crystal; case; theory; remark; result
pristine Ru(0001); "Si(NCO)4 adsorbed on a full inhibitor layer of (dimethylamino)trimethylsilane (bound by SiMe3(NMe2) → SiC5H14N* + ½ H2; 1.9 per nm²), less one molecule per cell,, 1.57 nm² supercell, gas pressure 10 Pa"; transition-state theory on rev-vdW-DF2//r2SCAN+rVV10; "not checked against measurements; with estimated vibrations"; log10 of the equilibrium fractional coverage by the intact molecule, ignoring reactions (250 °C) 0.0
aminated monoclinic HfO2(001), with 3.8 bridging NH2 and 3.8 bridging OH per nm²; MoOCl4 adsorbed, 1.06 nm² cell, gas at 10 Pa; transition-state theory on HSE06-D3(BJ)//r2SCAN+rVV10; "not checked against measurements; the slab has a lower form"; log10 of the equilibrium fractional coverage by the intact molecule, ignoring reactions (250 °C) -0.4
pristine W(110); "(cyclopentadienyl)tris(dimethylamido)hafnium adsorbed on a full inhibitor layer of butyltrihydroxysilane (bound by Si(nBu)(OH)3 → SiC4H11O3* + ½ H2; 5.4 per nm²), 1.48 nm² supercell, gas pressure 10 Pa"; transition-state theory on r2SCAN+rVV10; "not checked against measurements; with estimated vibrations"; log10 of the equilibrium fractional coverage by the intact molecule, ignoring reactions (250 °C) -10.8
(101) surface of α-cristobalite SiO₂ with 4.9 Si–H bonds per nm²; (cyclopentadienyl)tris(dimethylamido)hafnium adsorbed, 1.63 nm² supercell, gas pressure 10 Pa; transition-state theory on optB88-vdW//r2SCAN+rVV10; not checked against measurements; log10 of the equilibrium fractional coverage by the intact molecule, ignoring reactions (250 °C) -7.8
amorphous Al₂O₃ bearing 7.2 fluorine atoms per square nanometer; tetrakis(ethylmethylamido)hafnium adsorbed, 2.22 nm² supercell, gas pressure 10 Pa; transition-state theory on r2SCAN+rVV10; "not checked against measurements; includes a rearrangement of the surface; one patch of a glass that a learned potential made; the slab has a lower form"; log10 of the equilibrium fractional coverage by the intact molecule, ignoring reactions (250 °C) 0.0
pristine Cu(111); "bis(2,4-dimethylpentadienyl)ruthenium adsorbed on a full inhibitor layer of butanethiol (bound by BuSH → C4H9S* + ½ H2; 6.1 per nm²), less one molecule per cell,, 1.48 nm² supercell, gas pressure 10 Pa"; transition-state theory on optB88-vdW//r2SCAN+rVV10; "not checked against measurements; with estimated vibrations"; log10 of the equilibrium fractional coverage by the intact molecule, ignoring reactions (250 °C) -8.0
bare TiN(100); "Mo(CO)6 adsorbed on a full inhibitor layer of butanethiol (bound by BuSH → C4H9S* + ½ H2; 5.6 per nm²), 1.78 nm² cell, gas at 10 Pa"; transition-state theory on r2SCAN+rVV10; "not checked against measurements; its electronic state is in doubt; the reference layer relaxed to a lower form; with estimated vibrations"; log10 of the equilibrium fractional coverage by the intact molecule, ignoring reactions (250 °C) -10.3
model ruthenium native oxide, disordered RuO₂ on Ru(0001), OH density 3.8 per nm²; "tetrakis(dimethylamido)hafnium adsorbed on a full inhibitor layer of butanethiol (bound by BuSH + OH* → C4H9S* + H2O; 3.8 per nm²), 1.57 nm² supercell, gas pressure 10 Pa"; transition-state theory on rev-vdW-DF2//r2SCAN+rVV10; "not checked against measurements; its electronic state is in doubt; one patch of a glass that a learned potential made; with estimated vibrations"; log10 of the equilibrium fractional coverage by the intact molecule, ignoring reactions (250 °C) -9.0
amorphous MoO₃ with an OH density of 4.1 nm⁻², as a model of native Mo oxide; (1,3-cyclohexadiene)(p-cymene)ruthenium adsorbed, 1.46 nm² supercell, gas pressure 10 Pa; transition-state theory on HSE06-D3(BJ)//r2SCAN+rVV10; "not checked against measurements; one patch of a glass that a learned potential made"; log10 of the equilibrium fractional coverage by the intact molecule, ignoring reactions (250 °C) 0.0
pristine Mo(110); "MoO2Br2 adsorbed on a full inhibitor layer of butanethiol (bound by BuSH → C4H9S* + ½ H2; 5.9 per nm²), 1.54 nm² supercell, gas pressure 10 Pa"; transition-state theory on rev-vdW-DF2//r2SCAN+rVV10; "not checked against measurements; it binds more strongly between the inhibitors; rates may be too high at low temperature; the adsorbed precursor is ionized, so this holds only at about one per cell; with estimated vibrations"; log10 of the equilibrium fractional coverage by the intact molecule, ignoring reactions (400 °C) -8.9
OH-terminated wurtzite ZnO(0001) with a bridging hydroxyl density of 5.6 nm⁻²; "HfCl4 adsorbed on a full inhibitor layer of (dimethylamino)trimethylsilane (bound by SiMe3(NMe2) + H* → SiC3H9* + C2H7N; 2.8 per nm²), less one molecule per cell,, 1.44 nm² supercell, gas pressure 10 Pa"; transition-state theory on rev-vdW-DF2//r2SCAN+rVV10; "not checked against measurements; the polar slab has an unscreened field; with estimated vibrations"; log10 of the equilibrium fractional coverage by the intact molecule, ignoring reactions (250 °C) 0.0
a-Si₃N₄ with 4.3 NH₂/nm² and 4.3 NH/nm²; bis(N,N'-diisopropylacetamidinato)manganese adsorbed, 2.33 nm² supercell, gas pressure 10 Pa; transition-state theory on r2SCAN+rVV10; "not checked against measurements; one patch of a glass that a learned potential made; the adsorbed molecule has a nearly broken bond; the slab has a lower form"; log10 of the equilibrium fractional coverage by the intact molecule, ignoring reactions (250 °C) -5.7
Co(0001), with a full layer of H in fcc hollows; MoCl5 adsorbed, 0.84 nm² cell, gas at 10 Pa; transition-state theory on rev-vdW-DF2//r2SCAN+rVV10; "not checked against measurements; a structure isn't fully relaxed; another reaction may be faster; the adsorbed molecule has a nearly broken bond"; log10 of the equilibrium fractional coverage by the intact molecule, ignoring reactions (250 °C) -10.3
amorphous WO3 with 4.1 OH per nm² (a model of tungsten's native oxide), carrying the product of Ru(PhEt)(Et-chd) → Ru(PhEt)* + Et-chd; H2 adsorbed, 1.46 nm² supercell, gas pressure 10 Pa; transition-state theory on rev-vdW-DF2//r2SCAN+rVV10; "not checked against measurements; its electronic state is in doubt; one patch of a glass that a learned potential made; the precursor's own reaction is doubtful"; log10 of the equilibrium fractional coverage by the intact molecule, ignoring reactions (250 °C) -7.8
(NH₂ + H)/Si(100)-(2×1) (1 NH₂ and 1 H per dimer, all NH₂ on the same side of the row); tricarbonyl(trimethylenemethane)ruthenium adsorbed, 1.18 nm² supercell, gas pressure 10 Pa; transition-state theory on ωB97M-V//r2SCAN+rVV10; not checked against measurements; log10 of the equilibrium fractional coverage by the intact molecule, ignoring reactions (250 °C) -8.7